Simulation summary

product adduct in the gas-phase ligand-exchange reaction of MoO(CH3)Cl3 with Al(CH3)3 to give MoO(CH3)2Cl2 and Al(CH3)2Cl, singlet; ωB97M-V//ωB97X-D3(BJ) (remark: not checked against measurements); enthalpy at 298 K relative to the separated reactants -134.1 kJ/mol
c-boron nitride, antisite N on the B sublattice, net spin 1 μB at charge -1 and 0 μB at charge -2, in a metastable form at charge -2; hybrid DFT (HSE06); transition level above valence band (-1/-2) 5.42 eV; transition level below conduction band (-1/-2) 0.36 eV
wurtzite aluminum nitride, Mo incorporated on the Al sublattice, net spin 1 μB at charge +2 and 2 μB at charge +1; hybrid DFT (HSE06) (remark: such barriers missed their lab check, and real ones can be far lower); Marcus capture barrier (hole capture at charge +1) 0.24 eV
Si–N bond cleavage by H3PO4 together with H3O⁺ in the silicon nitride cluster model Si(NH2)2(OH)-NH2 in aqueous solution, 3 further explicit waters, etchant at 1 mol/L, its parts already together, associative path; ωB97M-V/SMD//B3LYP-D4 (remark: this method missed its lab check; the change with temperature is unreliable; ωB97M-V's Si-N barriers are far below those from measured etch rates); Gibbs energy barrier at 80 °C (largest rise from the reactants or any minimum reached first) 38.6 kJ/mol; log10 of the Eyring rate per bond in s⁻¹ (80 °C, 1 mol/L of preassociated etchant) 7.2; Gibbs energy barrier at 160 °C (largest rise from the reactants or any minimum reached first) 36.7 kJ/mol; log10 of the Eyring rate per bond in s⁻¹ (160 °C, 1 mol/L of preassociated etchant) 8.5
bare Cu2O(111) surface, C atom (bonded to H, O and 2 C) of intact adsorbed iPrOH, coverage 0.81 per nm²; r2SCAN ΔSCF on r2SCAN+rVV10 geometries (remark: its lab check passed, but had no case like this; another termination may be more stable; the surface is metastable, as it has a lower form; includes a rearrangement of the slab; less sure, as electrons probably drifted into a level that the hole pulls down); core-level C 1s binding energy (from the vacuum level of the adsorbate-free surface, calibrated to one measured line) 292.24 eV
C2H2 adsorbed on Si-terminated ZrSi2(021) (axes c < a < b); optB88-vdW//rev-vdW-DF2 (remark: the same calculation in rev-vdW-DF2 missed its lab check on binding energies); harmonic free energy of adsorption at 10 Pa (200 °C) -1.17 eV; harmonic free energy of adsorption at 10 Pa (300 °C) -0.91 eV; harmonic free energy of adsorption at 10 Pa (400 °C) -0.65 eV
F⁻ attack on a VO(OH)2-OVO(OH)2 cluster representing V2O5 with V–O bond rupture in aqueous medium, 3 further explicit waters, etchant at 1 mol/L, a path on which the metal first binds the new group; r2SCAN-D4/SMD//B3LYP-D4 (remark: this method missed its lab check; the change with temperature is unreliable; the vibrations don't confirm a saddle; the metal has fewer neighbors than in many solids, so may react far more easily than its film; the metal may hold too few waters; ωB97M-V's barriers on metals are below measured ones; forms with a further bridge, which can be much lower, were left out); log10 of the Eyring rate per bond in s⁻¹ (80 °C, 1 mol/L of etchant) 4.6
SiHCl3 adsorbed on Si-terminated tetragonal MoSi2(112) precovered with 3.6 (Cp) per nm², 1.65 nm² cell; r2SCAN+rVV10//rev-vdW-DF2 (remark: the same calculation in rev-vdW-DF2 missed its lab check on clean surfaces; the search may have missed a lower arrangement of the layer; the clean surface's cell may differ in width); change in adsorption energy from the clean surface (positive if weaker) 0.04 eV
H-covered 4H-SiC(0001) face (H:Si = 1:1 in the top layer) after 12.2 H per nm² are replaced by I, reaction H(surface) + 1/2 I2(g) → I(surface) + 1/2 H2(g), 0.98 nm² cell; r2SCAN+rVV10 (remark: this method missed its lab check on metals; a rebuilt layer, which a real surface needn't reach; on the hexagonally stacked one of this polytype's two terraces); mean reaction energy (from zero up to this coverage) 0.68 eV
fluorinated monoclinic HfO2(-111) surface at a F coverage of 18.3 nm⁻², reaction Hf* + 4 F* + 3 SiCl4(g) → Hf vacancy + HfFCl3(g) + 3 SiFCl3(g) at a top Hf atom (originally bonded to 6 F; already out on the surface, 6.3 Å from its lattice site), in a rebuilt form of the surface, 1.31 nm² cell; HSE06-D3(BJ)//r2SCAN+rVV10 (remark: r2SCAN+rVV10 missed its lab check on which materials etch; the surface has many rebuilt forms, and lower ones may exist; the surface is metastable, as it has a lower form); overall reaction energy per atom removed 1.53 eV
bare (0001)-oriented cobalt surface, surface Co atom (bonded to 9 Co, and to Si of the adsorbate; level with the adsorbate-free surface's top heavy atom; one of 3 alike) beside the adsorbed product of the step SiHMe3 → SiMe3* + H*, coverage 1.19 per nm²; r2SCAN ΔSCF on r2SCAN+rVV10 geometries (remark: its lab check passed, but had no case like this; the product may have lower forms; about the mean of a spin-split line); core-level Co 2p3/2 binding-energy shift (relative to the substrate's own line) -0.07 eV; initial-state part of the Co 2p3/2 shift (relative to the substrate's own line) -0.12 eV; final-state (screening) part of the Co 2p3/2 shift (relative to the substrate's own line) 0.05 eV
homogeneous gas-phase protolytic reaction between HfHF3 and H2 producing HfH2F2 and HF; collision-limit rate theory on ωB97M-V//ωB97X-D3(BJ) (remark: this method missed its lab check on rates; no saddle was found, and the real rate may be far lower); log10 of an upper bound on the rate constant in cm³ molecule⁻¹ s⁻¹ (100 °C, high-pressure limit) -38.5; log10 of an upper bound on the rate constant in cm³ molecule⁻¹ s⁻¹ (200 °C, high-pressure limit) -32.0; log10 of an upper bound on the rate constant in cm³ molecule⁻¹ s⁻¹ (300 °C, high-pressure limit) -27.8; log10 of an upper bound on the rate constant in cm³ molecule⁻¹ s⁻¹ (400 °C, high-pressure limit) -24.9
Si-substituted Zn2SnO4 (P4122) (3.12% Zn-site substitution, [Si] = 7.7×10²⁰ cm⁻³), periodic array of neutral dopants, site beside 4 O, at the undoped r2SCAN lattice, site symmetry 2, no spin-orbit coupling; DFT (r2SCAN) (remark: not checked against measurements; another form is close in energy, and other methods may prefer it); Fermi level above the conduction band edge 1.371 eV
Ru diffusion along the Σ5 (310)[001] symmetric tilt grain boundary in fcc Rh; DFT (PBEsol) (remark: the same calculation in r2SCAN missed its lab check); activation energy including any defect formation (along [001]) 1.56 eV
Ge vacancy near the SiO2/relaxed Si0.25Ge0.75(001) interface, 4.7 Å into the Si0.25Ge0.75 from interface 2, at a site bonded to 3 Ge + 1 Si; hybrid DFT (HSE06) (remark: one site in one model; a nearby site is lower; a lower state of another sort isn't counted; includes a wider rearrangement of the stack; the carrier is trapped on other atoms nearby; not converged with the cell's size; this method missed its lab check); effective correlation energy U (charge 0) 0.54 eV
disilicon dinitride oxide (Si2N2O) in Cmc21, #36, Co incorporated on the Si sublattice, charge +1, spin 3, about C1 symmetry, nucleus: Co with 1 O at 1.74 Å and 3 N at 1.80 to 1.91 Å, part of the defect and with the most spin; PBEsol on HSE06 geometries (remark: not checked against measurements; not a gapped ground state in this method); quadrupole coupling eQVzz/h of ⁵⁹Co 60.8 MHz
am-Al2O3 with a surface OH concentration of 7.2 per nm², surface Al atom (bonded to 4 O; 3.0 Å below the adsorbate-free surface's top heavy atom) beside reacted Mo(NtBu)2(NMe2)2 (turned into C12H31MoN4 (with H from the slab, on O)), coverage 0.45 per nm²; r2SCAN+rVV10 (remark: one small patch, and a learned potential made the glass; the surface is metastable, as it has a lower form; other products may be lower); shortest bond length Al-O 1.74 Å; longest bond length Al-O 1.80 Å
diffusion of subsurface F toward the Si-terminated TaSi2(10-12) surface, the most weakly bound atom of an adsorbed layer of 9.8 F atoms/nm² (10 per cell), with the others left on the surface, from its most stable site up to 2.15 Å deep to that on the surface; RPBE on rescaled rev-vdW-DF2 geometries (remark: not checked against measurements; the layer reconstructs the surface, and other reconstructions may be lower; metastable, as a structure with a displaced host atom lies over 1 eV lower; the saddle leads to a state with another adatom moved); overall barrier (without zero-point energy) 0.13 eV
interstitial N in the subsurface of Co/Si-terminated CoSi(100), the most weakly bound atom of an adsorbed layer of 10.3 N atoms/nm² (8 per cell), with the others left on the surface, most stable site 2.15 to 4.3 Å deep; BEEF-vdW on rescaled rev-vdW-DF2 geometries (remark: the same calculation in rev-vdW-DF2 missed its lab check on pure metals; a whole plane shifted sideways, so it may depend on the slab's size; metastable, as a structure with a displaced host atom lies over 1 eV lower; reference state: metastable, as a structure with another adatom moved lies over 1 eV lower); energy relative to N on the surface 1.78 eV
m-hafnium oxide, Nb incorporated on the Hf sublattice next to a native O interstitial, charge 0, spin 1/2, about C1 symmetry, nucleus: O with 1 O at 2.03 Å and 3 Hf at 2.08 to 2.20 Å, 2.03 Å from the atom with the most spin; hybrid DFT (HSE06) (remark: this charge is never the stable one); principal ¹⁷O hyperfine value (smallest in size) 13.7 MHz; principal ¹⁷O hyperfine value (middle in size) 14.4 MHz; principal ¹⁷O hyperfine value (largest in size) -183 MHz; core-polarization part of the isotropic ¹⁷O hyperfine coupling 57.1 MHz
reactant-side complex (gas-phase protolysis, Ta(CH3)Cl2F2 + HF → TaCl2F3 + CH4), singlet; ωB97M-V//ωB97X-D3(BJ) (remark: not checked against measurements); enthalpy at 298 K relative to the separated reactants -20.6 kJ/mol
GaAs in F-43m, Ge on Ga's site at the Ga core of the 90° Shockley partial, Burgers vector 1/6⟨112⟩, line along ⟨110⟩, glide plane (111), core structure: glide set, with the double-period reconstruction, one defect per 16.0 Å of line; DFT (r2SCAN) (remark: this method missed its lab check in Si; includes the potential of a charged line, which depends on the cell); binding energy to the dislocation (positive if they attract, Fermi level 0.21 eV above the valence band) 0.83 eV; binding energy to the dislocation (positive if they attract, Fermi level 0.82 eV above the valence band) 0.83 eV
amorphous phase of GeSe2, reaction Ge-Se + NH3 → Ge-NH2 + H-Se of one molecule with one Ge-Se bond, at one 2.38 Å bond picked as typical, with the attacked Ge bonded to 4 Se, and the leaving Se to 2 Ge at an angle of 80° to the bond; r2SCAN+rVV10 (remark: barely checked against measurements; a learned potential made the glass; probably about 0.2 eV too low, to judge by coupled cluster on molecules; a higher saddle may lie on the way); transition-state energy (relative to the free gas and the empty glass) 0.99 eV; activation barrier (from the molecule's lowest state beside the bond) 1.50 eV
parallel bilayer GaS sliding from the AbbA BccB to the AbbA CaaC configuration, under a vertical pressure of 8 GPa, sites lettered from the bottom, anions in capitals; optB86b-vdW (remark: not checked against measurements); energy of a shear domain wall (Frenkel-Kontorova model) 1.567 eV/nm; energy of a tensile domain wall (Frenkel-Kontorova model) 2.529 eV/nm; width of a tensile domain wall (Frenkel-Kontorova model) 2.97 nm
MoO2Br2 adsorbed on Mo(110) precovered with 3.6 C2H5 per nm², 1.12 nm² cell; RPBE//rev-vdW-DF2 (remark: the same calculation in rev-vdW-DF2 missed its lab check on clean surfaces; the layer rearranges into a higher form than its reference, and a lower one may exist); adsorption energy (negative if bound) -2.43 eV
IGZO (InGaZnO4) in P2/m, #10, W incorporated on the In sublattice next to interstitial F, Ga and Zn ordered in rows, charge +1, spin 1/2, on the In site with 6 O at a mean 2.19 Å, about Cs symmetry, nucleus: In with 6 O at 2.14 to 2.24 Å, 3.31 Å from the atom with the most spin, mean of 2 alike; DD-PBE0 on HSE06 geometries (remark: sensitive to the k-mesh; the isotropic part lacks core polarization); isotropic ¹¹⁵In hyperfine coupling a 511 MHz; axial ¹¹⁵In hyperfine coupling b (A∥ = a + 2b) 6.16 MHz
bare TiN(100) surface, reaction WF5* → WF4* + F* (further dissociation; following WF6 → WF5* + F*; the grafted W is bonded to one N of the surface), 1.16 nm² cell; r2SCAN+rVV10 (remark: its electronic state is in doubt); W-F distance at the transition state (a bond that the reaction breaks) 2.97 Å; lower bound on the transition state's imaginary frequency 142 cm-1
indium arsenide (InAs) in F-43m, #216, in uniaxial strain normal to (110), lateral lattice held; DFT (r2SCAN); longitudinal modulus (at small strain) 102 GPa
migration of S atoms along the symmetric Σ7 [-111] tilt grain boundary on the (321) plane in fcc Ir; DFT (r2SCAN) (remark: this method missed its lab check); migration barrier of the pair of substitutional S and a vacancy on Ir sites (along [-111]) 1.72 eV; migration barrier of the pair of substitutional S and a vacancy on Ir sites (along [1-45]) 1.89 eV; migration barrier of the S interstitial or interstitialcy (along [-111]) 1.13 eV; migration barrier of the S interstitial or interstitialcy (along [1-45]) 1.55 eV
homogeneous gas-phase protolytic reaction between IrH(PF3)4 and HCl producing IrCl(PF3)4 and H2; ωB97M-V//ωB97X-D3(BJ) (remark: this method missed its lab check on activation energies; a lower saddle may exist); activation enthalpy at 298 K (from separated reactants, singlet path) 187.1 kJ/mol
W substituting for Hf near the a-HfO2/a-SiO2 interface, 0.3 Å into the amorphous HfO2 from interface 2, at a site bonded to 7 O, Fermi level at the VBM of amorphous HfO2, against bcc W and hcp Hf; HISS (remark: one site in one model; a hybrid's energy for a metal is a doubtful reference; not checked against measurements); formation energy (charge 0) 6.23 eV; formation energy (charge -1) 10.89 eV
Sn-doped BP (F-43m, 6.25% of B sites substituted, 2.7×10²¹ cm⁻³), periodic array of neutral dopants, at the undoped r2SCAN lattice, no spin-orbit coupling; HSE06 on r2SCAN geometries (remark: not checked against measurements; the Fermi level is uncertain); Fermi level above the conduction band edge 0.497 eV